Computed values

(10-11) CaAuAl$_{4}$Ge$_{2}$ surface (R-3m, No. 166), Ca-terminated, with Al beneath and, on the other side, Al-terminated, with Ge beneath by r2SCAN meta-GGA -> average surface formation energy 1.16 J/m2, average isotropic surface stress (positive = tensile) 0.6 N/m
(11-21) TaMnGe surface (P-62m, No. 189), MnGe-terminated, with Ta beneath and, on the other side, terminated by 2 Ge, with 2 Ta beneath by r2SCAN meta-GGA -> average surface formation energy 1.87 J/m2, average isotropic surface stress (positive = tensile) 2.1 N/m
(311) TiV$_{2}$O$_{4}$ surface (Fd-3m, No. 227), terminated by 4 O, with Ti, 3 V, Ti, 4 O and V beneath and, on the other side, V-terminated, with 4 O beneath by r²SCAN+U -> average surface formation energy 1.61 J/m2, occupied surface-state level above the bulk VBM 0.13 eV, unoccupied surface-state depth (E$_{c}$ − E$_{ss}$) 0.59 eV, average isotropic surface stress (positive = tensile) 0.2 N/m
La4PtAu3 (Pmm2), (001) surface, ending in La over Au and, on the other side, ending in La over Pt by r2SCAN meta-GGA -> average surface formation energy 0.83 J/m2, average isotropic surface stress (positive = tensile) 1.3 N/m
(100) Cr$_{4}$Al$_{13}$Si$_{4}$ surface (F-43m, No. 216), terminated by 5 Al, with Al beneath and, on the other side, Al-terminated, with 2 Si beneath by r2SCAN meta-GGA -> average surface formation energy 1.72 J/m2, average isotropic surface stress (positive = tensile) 1.2 N/m
(0001) SrCu$_{2}$Ga surface (R-3m, No. 166), Sr-terminated, with Cu beneath and, on the other side, Cu-terminated, with Ga beneath by r2SCAN meta-GGA -> average surface formation energy 0.86 J/m2, average isotropic surface stress (positive = tensile) 0.1 N/m
(20-3) PtSi$_{3}$P$_{2}$ surface (P1, No. 1), SiP-terminated, with PtSi$_{2}$P beneath and, on the other side, PtSi$_{2}$P-terminated, with SiP beneath by r2SCAN meta-GGA -> average surface formation energy 1.57 J/m2, average isotropic surface stress (positive = tensile) 0.2 N/m
(110) VSbO$_{4}$ surface (I4$_{1}$md, No. 109), terminated by 2 O, with VSb beneath by r2SCAN meta-GGA -> average surface formation energy 1.01 J/m2, occupied surface-state level above the bulk VBM 0.17 eV, average isotropic surface stress (positive = tensile) -0.7 N/m
(001) Nb$_{4}$CoP surface (P4/mcc, No. 124), terminated by 4 Nb, with CoP beneath and, on the other side, CoP-terminated, with 4 Nb beneath by r2SCAN meta-GGA -> average surface formation energy 2.44 J/m2, average isotropic surface stress (positive = tensile) 2.3 N/m
(110) MgCo$_{2}$S$_{4}$ surface (Fd-3m, No. 227), MgCoS$_{2}$-terminated, with S beneath and, on the other side, S-terminated, with Co beneath by r2SCAN meta-GGA -> average surface formation energy 1.08 J/m2, average isotropic surface stress (positive = tensile) -0.1 N/m
(111) half-Heusler MgCuSb surface, Sb-terminated, with Cu beneath and, on the other side, Mg-terminated, with Cu beneath by r2SCAN meta-GGA -> average surface formation energy 1.14 J/m2, average isotropic surface stress (positive = tensile) 1.6 N/m
(10-10) Mg$_{2}$PtSi surface (P6$_{3}$/mmc, No. 194), terminated by 2 Si, with Mg$_{2}$Pt beneath and, on the other side, Mg$_{2}$Pt-terminated, with Mg$_{2}$Pt beneath by r2SCAN meta-GGA -> average surface formation energy 1.28 J/m2, average isotropic surface stress (positive = tensile) 1.1 N/m
(100) ScHf$_{2}$Fe$_{3}$ surface (P4/mmm, No. 123), terminated by 3 Fe, with ScHf$_{2}$ beneath and, on the other side, ScHf$_{2}$-terminated, with 3 Fe beneath by r2SCAN meta-GGA -> average surface formation energy 2.96 J/m2, average isotropic surface stress (positive = tensile) 1.1 N/m
(112) La$_{2}$CuAl$_{7}$ surface (P4mm, No. 99), CuAl-terminated, with La$_{2}$Al$_{4}$ beneath and, on the other side, Al-terminated, with Al and La$_{2}$Al$_{4}$ beneath by r2SCAN meta-GGA -> average surface formation energy 1.04 J/m2, average isotropic surface stress (positive = tensile) 1.3 N/m
(100) Ba$_{2}$SmNbO$_{6}$ surface (Fm-3m, No. 225), SmNbO$_{4}$-terminated, with O beneath and, on the other side, O-terminated, with 2 Ba beneath by r2SCAN meta-GGA -> average surface formation energy 1.01 J/m2, occupied surface-state level above the bulk VBM 0.57 eV, unoccupied surface-state depth (E$_{c}$ − E$_{ss}$) 0.19 eV, average isotropic surface stress (positive = tensile) 1.4 N/m
(10-10) LuCo$_{3}$B$_{2}$ surface (P6/mmm, No. 191), B-terminated, with 2 Co beneath and, on the other side, LuCo-terminated, with B beneath by r2SCAN meta-GGA -> average surface formation energy 2.62 J/m2, average isotropic surface stress (positive = tensile) 0.4 N/m
(100) TiFe$_{2}$Pt surface (P4/mmm, No. 123), TiFe-terminated, with FePt beneath and, on the other side, FePt-terminated, with TiFe beneath by r2SCAN meta-GGA -> average surface formation energy 2.42 J/m2, average isotropic surface stress (positive = tensile) 2.3 N/m
(11-20) Y$_{3}$Mg$_{3}$RhCuZn surface (P-6, No. 174), Y-terminated, with Mg beneath and, on the other side, Y-terminated, with Y and RhCuZn beneath by r2SCAN meta-GGA -> average surface formation energy 1.17 J/m2, average isotropic surface stress (positive = tensile) 0.6 N/m
SnCuAg$_{2}$Se$_{4}$(110) (No. 82), AgCuSe$_{2}$ termination above Se and, on the other side, Se termination above AgSn by r²SCAN+rVV10 -> average surface formation energy 0.52 J/m2, average isotropic surface stress (positive = tensile) 0.3 N/m
YRhIr (Imma), (001) surface, ending in 2 Rh over Y and, on the other side, ending in Y over 2 Ir by r2SCAN meta-GGA -> average surface formation energy 2.07 J/m2, average isotropic surface stress (positive = tensile) 2.5 N/m
K$_{3}$O(NO$_{2}$) (I4cm, No. 108), (310)-oriented surface, O-terminated, with a half layer of N and K beneath and, on the other side, O-terminated, with a half layer of N, O, K, K and K$_{2}$O$_{2}$ beneath by r2SCAN meta-GGA -> average surface formation energy 0.35 J/m2, average isotropic surface stress (positive = tensile) 0.2 N/m
(001) Hf$_{2}$Cd surface (I4/mmm, No. 139), Cd-terminated, with Hf beneath and, on the other side, Hf-terminated, with Hf beneath by r2SCAN meta-GGA -> average surface formation energy 1.48 J/m2, average isotropic surface stress (positive = tensile) -0.2 N/m
BaSrAs6 (Cm), (001) surface, ending in Ba over As and, on the other side, ending in Sr over 3 As by r²SCAN+rVV10 -> average surface formation energy 0.52 J/m2, average isotropic surface stress (positive = tensile) 0.0 N/m
Sc2Rh5ZnB2 (P4/mbm), (110) surface, ending in 2 Zn over ScRh2 and, on the other side, ending in ScRh2 over B by r2SCAN meta-GGA -> average surface formation energy 2.14 J/m2, average isotropic surface stress (positive = tensile) 1.9 N/m
(101) YRh$_{2}$GeSi surface (I4mm, No. 107), Y-terminated, with Rh beneath and, on the other side, Rh-terminated, with Si beneath by r2SCAN meta-GGA -> average surface formation energy 1.87 J/m2, average isotropic surface stress (positive = tensile) 0.8 N/m
(110) Zr$_{2}$Ni$_{2}$In surface (P4/mbm, No. 127), terminated by 2 In, with Zr beneath and, on the other side, Zr-terminated, with Ni beneath by r2SCAN meta-GGA -> average surface formation energy 1.90 J/m2, average isotropic surface stress (positive = tensile) 1.4 N/m
AgHfO(PO$_{4}$) (C2/c, No. 15), (11-1)-oriented surface, Ag-terminated, with 2 O beneath and, on the other side, O-terminated, with Hf beneath by r2SCAN meta-GGA -> average surface formation energy 0.97 J/m2, unoccupied surface-state depth (E$_{c}$ − E$_{ss}$) 0.19 eV, average isotropic surface stress (positive = tensile) 0.1 N/m
(010) Y$_{7}$Au$_{2}$Te$_{2}$ surface (Imm2, No. 44), Y-terminated, with Y and Y beneath and, on the other side, YTe$_{2}$-terminated, with Y beneath by r2SCAN meta-GGA -> average surface formation energy 0.83 J/m2, average isotropic surface stress (positive = tensile) 0.9 N/m
La2RuIr3P4 (P-4m2), (001) surface, ending in La over Ir and, on the other side, ending in P over RuIr by r2SCAN meta-GGA -> average surface formation energy 1.43 J/m2, average isotropic surface stress (positive = tensile) 0.8 N/m
(100) L12 LaPd$_{3}$ surface (Pm-3m, No. 221), LaPd-terminated, with 2 Pd beneath and, on the other side, terminated by 2 Pd, with LaPd beneath by r2SCAN meta-GGA -> average surface formation energy 1.48 J/m2, average isotropic surface stress (positive = tensile) 1.3 N/m
(01-11) HfAl$_{4}$C$_{4}$ surface (P-3m1, No. 164), Al-terminated, with Al, HfC$_{2}$, Al, Al and C beneath and, on the other side, C-terminated, with Al beneath by r2SCAN meta-GGA -> average surface formation energy 2.19 J/m2, average isotropic surface stress (positive = tensile) 0.3 N/m
(110) Ba$_{7}$SrPd$_{3}$ surface (Cm, No. 8), BaSr-terminated, with 2 Ba beneath and, on the other side, Pd-terminated, with 2 Ba beneath by r²SCAN+rVV10 -> average surface formation energy 0.48 J/m2, average isotropic surface stress (positive = tensile) 0.0 N/m